Simulation summary

## h-BN, antisite N on the B sublattice, at the measured lattice, charge +1, spin 1/2, about D3h symmetry, nucleus: B with 3 N at 1.44 to 1.45 Å, 4.41 Å from the atom with the most spin, mean of 6 alike
r2SCAN on HSE06 geometries results
remark: in a test radical the isotropic part was over 25% off the all-electron value
¹¹B isotropic HFCC: 0.04 MHz
dipolar hyperfine coupling T of ¹¹B (A∥ = a_iso + 2T): 0.26 MHz